Task: estimate the rev-vdW-DF2 result for HgB2CGe [Pmn21].
Answer: enthalpy of formation 0.56 eV per atom